DFT results

compound & theory & remark & 0 K thermochemical threshold energy [eV] \\
\hline
the gas-phase dissociative ionization e⁻ + SnMe2Br → SnMeBr⁺ + CH3 + 2 e⁻ & ωB97M-V//ωB97X-D3(BJ) & not checked against measurements & 9.83 \\
gas-phase dissociative ionization e⁻ + SiH2(OMe) → SiH2⁺ + OCH3 + 2 e⁻ & B2GP-PLYP-D3(BJ)//ωB97X-D3(BJ) & not checked against measurements & 12.70 \\
electron-induced heterolytic cleavage ReO$_3$H → ReO$_2$H⁺ + O⁻ in the gas phase & r²SCAN-D4//ωB97X-D3(BJ) & not checked against measurements & 14.76 \\
gas-phase dissociative ionization e⁻ + GeMeCl2 → GeCl2⁺ + CH3 + 2 e⁻ & PBE0-D3(BJ)//ωB97X-D3(BJ) & not checked against measurements & 11.34 \\